Computed values

| formula | space group | method | D(E) averaged from about 0.4 eV below to about 0.4 eV above E_F [states/eV per atom] |
|---|---|---|---|
| orthorhombic ZrTiGe | Ima2 | MS2 | 0.644 |